Q: What does PBE0-D3(BJ)//ωB97X-D3(BJ) give for the gas-phase dissociation RuCp(CO)2 → Ru(CO)2 + Cp (remark: not checked against measurements)?
A: The ΔE_diss(0 K) is 4.06 eV.